Calculated properties

Calculations on U2Co2In in #127 with r²SCAN (remark: metallic, and in good metals electrons carry most of the heat) yield a bulk over shear modulus of 4.00, a longitudinal sound speed of 3.08 km/s, a transverse sound speed of 1.34 km/s, a mean sound speed of 1.51 km/s, a Debye temperature of 169 K and a minimum lattice thermal conductivity of 0.45 W/(m K).

Calculations on Ti3AsTe3 in #176 with r2SCAN+rVV10 (remark: metallic, and in good metals electrons carry most of the heat) yield a bulk over shear modulus of 1.45, a longitudinal sound speed of 4.19 km/s, a transverse sound speed of 2.51 km/s, a mean sound speed of 2.78 km/s, a Debye temperature of 283 K and a minimum lattice thermal conductivity of 0.60 W/(m K).